Simulation summary

| compound | symmetry | functional | remark | Drude plasma energy ħω_p along the c axis [eV] |
|---|---|---|---|---|
| PtAl3 | P-3m1, no. 164 | GGA-PBEsol | doubtful | 6.348 |
| WPtRh | I4mm, no. 107 | optB86b-vdW | doubtful | 3.625 |